Al3GaP3As (P3m1, #156), (11-20)-oriented surface, film thickness 7.8 Å by TM (remark: doubtful: it includes the strain energy of another functional's geometry) → surface energy per unit area 0.83 J/m2
SrLa5Ag6, (010) film, about 8 Å thick ({110} on the underlying cubic axes), with Au for the outermost Ag by MS-PBEl → WF 2.68 eV
Mg2YPd (Cmcm), Au substituting for Pd, 1 in 6 by r²SCAN → cell length a 4.213 Å, unit-cell edge length b 10.18 Å, length of lattice vector c 8.254 Å, average nearest-neighbor distance at the 9-coordinate dopant site 2.877 Å, per-atom volume change ΔV/V_0 0.700 %
In4P3As (R3m, #160) by MACE-MPA-0+D3(BJ) (machine-learned potential) → formation energy -0.18 eV per atom
Rh-Cu-Al compound Rh2CuAl (P4/mmm, #123), point defect Hg_Al, 1 out of 8 by r²SCAN (remark: doubtful) → substitution energy E_sub 3.36 eV
Y-Ni-Ga compound Y2Ni2Ga (Immm, #71) by r²SCAN → average volume per atom 18.4 Å³ per atom
Ca2PtAu (Amm2), (010) surface, 3.9 Å film by r²SCAN → WF 2.65 eV
W-Pd compound WPd12 (Im-3, #204) by PBEsol → K_0 193 GPa
Ca-Mg-Ga compound CaMg5Ga2 (Immm, #71), point defect Si_Ga, 1 out of 6 by PET-MAD-S 1.6 (machine-learned potential) → substitution energy E_sub 0.16 eV
β-potassium tetrahydroborate, (100)-oriented surface, film thickness 9.3 Å by HSE06 → vertical distance between the film's topmost and bottommost nuclei 8.874 Å, minimum interatomic distance 1.221 Å
CaPt2AlGe (P4/nmm), (100) surface, 4.1 Å film by rMS-RPBEl → theoretical band gap E_g 0.00 eV
YScAsTe (R3m), (11-20) surface, 6.0 Å film by PBEsol → surface energy per unit area 1.17 J/m2